Simulation summary

hexagonal MnNi3 (P63/mmc, hexagonal), (0001)-oriented surface, 6.1 Å thick film; AM05; calculated E_g: 0.00 eV; vs measured: bulk MnNi3 (ordered fcc, Pm-3m): band gap = 0 eV (metallic, no gap)
trigonal Ba2SrAg6 (P-31m, trigonal), neutral C at an interstitial site (C_{i}), 27-atom supercell, elemental reference states; HSE06 (remark: doubtful: it includes the strain energy of another functional's geometry); formation enthalpy: 3.80 eV
Zr2TiGeO8 (I-4), Ga substituting for Ge, 1 in 4; SCAN+rVV10 (remark: doubtful: it includes the strain energy of another functional's geometry); substitution energy: 1.90 eV
monoclinic Fe3Pd4Ni2 (C2/m, monoclinic); SevenNet-0 (machine-learned potential); ΔE_f: -0.05 eV atom⁻¹
orthorhombic V3Cr5 (Cmmm, orthorhombic), Nb atom occupying a vanadium lattice site (Nb_{V}) (site 1 of 2), site fraction 1/12; optB88-vdW; density of electronic states g(E) within roughly 0.4 eV on either side of the Fermi level: 0.768 states/eV per atom
tetragonal Al2Se2Te (I41md, tetragonal); PBEsol; cell volume per atom: 27.9 Å³/atom
GdCu, (110) film, about 12 Å thick, with In for the outermost Cu; HSE06; calculated E_g: 0.00 eV
monoclinic Mg2Sb3As (Cm, monoclinic); PET-OMAD-S (machine-learned potential); bulk modulus: 44 GPa